DFT results

Formula & Space group & Method & Result \\
\hline
trigonal GeBi₂Sb₂Se₇ & P3̄m1 & evGW0@r2SCAN & calculated band gap 0.5 eV \\
orthorhombic PtAu₂Fe₄ & Cmmm & MACE-MPA-0 (machine-learned potential) & atomic volume 15 A^3/atom \\